Calculated properties

| Compound | Space group | Functional | Remark | Energy of mixing from SrAg3Ga4 and SrAu3Ga4 in the P4/mmm structure [meV/atom] |
|---|---|---|---|---|
| Sr₂Ag₃Au₃Ga₈ | Immm | DFT (LDA) | doubtful: it includes the strain energy of another functional's geometry | -1.016 |